Calculated properties

formula	space group	functional	net spin moment [μB per atom]
TaSeCl	F4̄3m	vdW-DF-cx	0.00
Bi₂ZnO₄	P2₁/c	r²SCAN+rVV10	0.00
SrMnSiO₅	P1̄	r2SCAN	0.00
Lu2Bi2Te2O9Cl2	P1	r²SCAN+U	0.00